mBEEF predicts that Pt$_{2}$NiAl$_{3}$ (R3m) ((11$\bar{2}$0) plane strained biaxially by +1%, remaining dimensions unchanged) has an electronic density of states near the Fermi level (within about 0.2 eV) of 0.465 states/eV per atom.
DFT (LDA) predicts that Ta2WMoP4 (Pmm2) has an electronic density of states near the Fermi level (within about 0.2 eV) of 0.387 states/eV per atom.
DFT-r2SCAN predicts that Ga2PbTe4 (C2/m) has an electronic density of states near the Fermi level (within about 0.2 eV) of 0.112 states/eV per atom, a G$_{VRH}$ of 11.85 GPa, an aggregate Young's modulus Y (VRH) of 29.76 GPa, a VRH Poisson's ratio of 0.256, a longitudinal acoustic velocity (polycrystalline average) of 2.493 km/s and an aggregate shear-wave velocity V$_{S}$ of 1.429 km/s.
DFT-PBEsol predicts that Ti3Mo5 (Fmmm) has an electronic density of states near the Fermi level (within about 0.2 eV) of 1.118 states/eV per atom, a G$_{VRH}$ of 61.11 GPa, an aggregate Young's modulus Y (VRH) of 167.3 GPa, a VRH Poisson's ratio of 0.368, a longitudinal acoustic velocity (polycrystalline average) of 5.895 km/s and an aggregate shear-wave velocity V$_{S}$ of 2.690 km/s.
vdW-DF gives In$_{8}$SnPb (C2/m) ((010) in-plane biaxial strain of -2.4%) an electronic density of states near the Fermi level (within about 0.2 eV) of 0.446 states/eV per atom.
SG4 gives LaAuZn$_{2}$Sn (I4mm) an electronic density of states near the Fermi level (within about 0.2 eV) of 0.413 states/eV per atom.
SCAN+rVV10 predicts that LiAl$_{3}$ (Cmmm) (at the lattice parameters of ZnAl$_{3}$) has an electronic density of states near the Fermi level (within about 0.2 eV) of 0.367 states/eV per atom and an average band velocity magnitude at E$_{F}$ of 11.14 10⁵ m/s.
HSE03 gives TiAl$_{2}$ (P2/m) an electronic density of states near the Fermi level (within about 0.2 eV) of 0.396 states/eV per atom.
DFT-HSE06 predicts that Ti$_{4}$N$_{3}$ (Cmmm) (uniaxial strain ε = -1.5% along [010]) has an electronic density of states near the Fermi level (within about 0.2 eV) of 0.376 states/eV per atom, an E$_{strained}$ − E$_{unstrained}$ of 2.354 meV/atom and an axial stress under uniaxial loading (tensile positive) of -4.680 GPa.
DFT-HSE06 predicts that Hf$_{2}$CAs (P6$_{3}$/mmc) has an electronic density of states near the Fermi level (within about 0.2 eV) of 0.370 states/eV per atom.
HSE06+D3(BJ) gives 3R-TaS2 (R3m) (-1% uniaxial strain along [0001]) an electronic density of states near the Fermi level (within about 0.2 eV) of 0.585 states/eV per atom, an average band velocity magnitude at E$_{F}$ of 3.501 10⁵ m/s, an E$_{strained}$ − E$_{unstrained}$ of 0.501 meV/atom and an axial stress under uniaxial loading (tensile positive) of -0.873 GPa.
AM05 predicts that YCoIn5 (P4/mmm) has an electronic density of states near the Fermi level (within about 0.2 eV) of 0.351 states/eV per atom.
LDA+SOC predicts that PdTe (Cmcm) has an electronic density of states near the Fermi level (within about 0.2 eV) of 0.442 states/eV per atom and an average band velocity magnitude at E$_{F}$ of 5.235 10⁵ m/s.
HSEsol predicts that Pt2CuZn (Fm-3m) has an electronic density of states near the Fermi level (within about 0.2 eV) of 0.120 states/eV per atom.
rVV10 predicts that Sr2CaAlN3 (P4/mmm) has an electronic density of states near the Fermi level (within about 0.2 eV) of 0.152 states/eV per atom.
HISS gives Ta$_{3}$W$_{5}$ (Cmmm) an electronic density of states near the Fermi level (within about 0.2 eV) of 0.550 states/eV per atom.
DFT-PBEsol predicts that YNi$_{4}$Sn (Cmmm) has an electronic density of states near the Fermi level (within about 0.2 eV) of 0.769 states/eV per atom, a G$_{VRH}$ of 68.29 GPa, an aggregate Young's modulus Y (VRH) of 178.0 GPa, a VRH Poisson's ratio of 0.303, a longitudinal acoustic velocity (polycrystalline average) of 5.400 km/s and an aggregate shear-wave velocity V$_{S}$ of 2.869 km/s.
DFT (LDA) predicts that Nb (Fddd) has an electronic density of states near the Fermi level (within about 0.2 eV) of 1.074 states/eV per atom and an average band velocity magnitude at E$_{F}$ of 5.822 10⁵ m/s.
DFT-HSE06 predicts that Ag$_{4}$Zn$_{2}$InGa (Cmmm) has an electronic density of states near the Fermi level (within about 0.2 eV) of 0.238 states/eV per atom.
DFT-r2SCAN gives TaNb2MoP4 (Pmm2) an electronic density of states near the Fermi level (within about 0.2 eV) of 0.314 states/eV per atom.
rSCAN gives HfPd$_{5}$Al (P4/mmm) an electronic density of states near the Fermi level (within about 0.2 eV) of 0.169 states/eV per atom.
HSE06+D3(BJ) predicts that Au$_{3}$SF$_{2}$ (Immm) (uniaxial strain ε = +0.8% along [100]) has an electronic density of states near the Fermi level (within about 0.2 eV) of 0.160 states/eV per atom, an E$_{strained}$ − E$_{unstrained}$ of 0.254 meV/atom and an axial stress under uniaxial loading (tensile positive) of 0.625 GPa.
DFT (LDA) gives VMnAl (I4mm) an electronic density of states near the Fermi level (within about 0.2 eV) of 0.952 states/eV per atom and an average band velocity magnitude at E$_{F}$ of 2.196 10⁵ m/s.
DFT-r2SCAN predicts that WRu$_{4}$Al$_{3}$ (P4/mmm) has an electronic density of states near the Fermi level (within about 0.2 eV) of 0.293 states/eV per atom.
DFT-HSE06 gives LaPdGaSi (R3m) an electronic density of states near the Fermi level (within about 0.2 eV) of 0.345 states/eV per atom and an average band velocity magnitude at E$_{F}$ of 6.785 10⁵ m/s.
DFT-HSE06 gives TiN (P$\bar{6}$m2) an electronic density of states near the Fermi level (within about 0.2 eV) of 0.124 states/eV per atom, a spin polarisation in the vicinity of the Fermi level of -25.70 % and a largest atomic spin magnetic moment of 0.648 μ_B.
DFT-r2SCAN predicts that VRh (Pm$\bar{3}$m) (at the lattice parameters of VCo) has an electronic density of states near the Fermi level (within about 0.2 eV) of 1.018 states/eV per atom, an average band velocity magnitude at E$_{F}$ of 4.048 10⁵ m/s, a spin polarisation in the vicinity of the Fermi level of 63.50 % and a largest atomic spin magnetic moment of 1.318 μ_B.
AM05 predicts that HfPtPdAu (I$\bar{4}$m2) has an electronic density of states near the Fermi level (within about 0.2 eV) of 0.282 states/eV per atom and an average band velocity magnitude at E$_{F}$ of 6.685 10⁵ m/s.
DFT-PBEsol predicts that PtCoSi (P4/nmm) has an electronic density of states near the Fermi level (within about 0.2 eV) of 0.791 states/eV per atom, a G$_{VRH}$ of 67.36 GPa, an aggregate Young's modulus Y (VRH) of 184.9 GPa, an elastic stiffness c11 of 312.2 GPa, an elastic stiffness c12 of 186.4 GPa and an elastic stiffness c13 of 206.2 GPa.
DFT-PBEsol predicts that IrC (P6$_{3}$/mmc) (at the lattice parameters of IrB) has an electronic density of states near the Fermi level (within about 0.2 eV) of 0.741 states/eV per atom.
DFT-r2SCAN predicts that TaMoAs$_{2}$ (Imm2) has an electronic density of states near the Fermi level (within about 0.2 eV) of 0.333 states/eV per atom, an average band velocity magnitude at E$_{F}$ of 4.925 10⁵ m/s, a G$_{VRH}$ of 105.8 GPa, an aggregate Young's modulus Y (VRH) of 268.2 GPa, a VRH Poisson's ratio of 0.267 and a longitudinal acoustic velocity (polycrystalline average) of 5.620 km/s.
DFT-HSE06 gives A15 Cr$_{3}$Pt (Pm$\bar{3}$n) (pressurized to 4.5 GPa) an electronic density of states near the Fermi level (within about 0.2 eV) of 0.972 states/eV per atom.